According to PBEsol ΔSCF on r²SCAN+rVV10 geometries, a Hf atom (in C11H24HfN3; bonded to 3 N and 5 C, and to O of the surface) of reacted HfCp(NMe2)3 (turned into C11H24HfN3 (with H from the slab, on Hf and O)) on hydroxylated (001) surface of monoclinic HfO2 with 7.6 bridging OH groups per nm² (coverage 0.95 per nm²) (remark: its lab check passed, but had no case like this; its calibration, in a metal, may not carry over; other products may be lower; less sure for a transition metal in a compound) has a Hf 4f7/2 BE (vs. E_vac of the adsorbate-free surface, one-point calibration to experiment) of 21.42 eV.